Calculated properties

We ran PBEsol on TaWCo₆ (P6̄m2) and found that its formation energy is -0.2 eV/atom.
When TiO₂ (112) (I4₁/amd)/Cu₂ZnGeS₄ (001) is calculated with r2SCAN+rVV10, the work of separation is 0.515 J/m², the shortest distance across is 1.96 Å and the interface dipole is 0.598 eV.
We ran r2SCAN+rVV10 on Fm-3m Ag(111) on Fd-3m Gd2Sn2O7(110) and found that its shortest distance across is 2.28 Å and its interface dipole is 0.292 eV.
When P63/mmc BN(0001) on P-3m1 BaMg2Bi2(0001) is calculated with r2SCAN+rVV10, the work of separation is 0.330 J/m², the shortest distance across is 2.89 Å and the interface dipole is -0.961 eV.
When Li₃PO₄ (100)/AgCu₂PS₄ (110) is calculated with r2SCAN+rVV10, the work of separation is 0.336 J/m², the shortest distance across is 2.55 Å and the interface dipole is -0.245 eV.
When the SiH/SnS₂ vdW heterojunction is calculated with HSE06 with r2SCAN's spin-orbit shift (remark: unreliable, as it has next to no gap), the computed lower sheet's gap is 2.46 eV and the computed upper sheet's gap is 2.91 eV.
When LaInO3/SrZr0.75Ti0.25O3 on LaInO3(001) is calculated with a dielectric-dependent hybrid+SOC, the hole barrier from the first layer into the second is 0.395 eV, the computed first layer's gap is 4.78 eV and the computed second layer's gap is 4.62 eV.
When Hf (0001) on top of LaScO₃ (100) is calculated with r2SCAN+rVV10, the spacing is 1.45 Å.
When a-Al₀.₅Si₀.₅O₀.₇N₀.₇ on top of 4H-SiC is calculated with r2SCAN (remark: a learned potential made the glass), the insulator density is 2.60 g/cm³ and the insulator's optical permittivity is 3.02.
When TiVO3 (R-3) is calculated with r2SCAN, the largest atomic moment is 1.86 μB, the magnetisation is 0.00 T and the lead of parallel spins over the best other order is -286 meV per magnetic atom.
We ran r2SCAN+rVV10 with HSE06 band edges on Fm-3m LiF(100) on P42/mnm MgH2(110) and found that its valence offset (film less substrate) is -4.03 eV and its conduction offset (film less substrate) is 2.94 eV.
When hexagonal BN (0001)/RbHoSe₂ (0001) is calculated with r2SCAN+rVV10, the work of separation is 0.200 J/m², the shortest distance across is 3.37 Å and the interface dipole is 0.231 eV.
When Pa-3 CuS2(110) on Fm-3m Na2Te(110) is calculated with r2SCAN+rVV10 (remark: this method failed a lab check: work of separation), the work of separation is 0.509 J/m².
When the K₂O (111)/RbO (011) heterojunction, fit 2 is calculated with r2SCAN+rVV10 with HSE06 band edges, the valence offset (film less substrate) is 0.0434 eV and the conduction offset (film less substrate) is -0.240 eV.
When Cu₃Sn (100)/AlP (110) is calculated with r2SCAN+rVV10, the shortest distance across is 2.28 Å and the interface dipole is 0.0917 eV.
When α-W (110)/Cu (111), fit 3 is calculated with r2SCAN+rVV10, the work of separation is 4.20 J/m², the shortest distance across is 2.49 Å and the contact potential is 0.246 eV.